At the r2SCAN level, ordered ZrGa0.75Al0.25 [#25] shows a permittivity at 633 nm (ε1) of 1.9 and a permittivity at 633 nm (ε2) of 12.